Computed values

Bi/Mo(211) (single adatom) by transition-state theory on RPBE with r²SCAN+rVV10's prefactor (remark: the same calculation in r2SCAN+rVV10 missed its lab check on barriers) -> single-path hopping rate in the second most favourable direction at 25 °C 3e-09 s⁻¹, single-path hopping rate in the second most favourable direction at 100 °C 4.2e-05 s⁻¹, single-path hopping rate in the second most favourable direction at 250 °C 2.3 s⁻¹, single-path hopping rate in the second most favourable direction at 400 °C 950 s⁻¹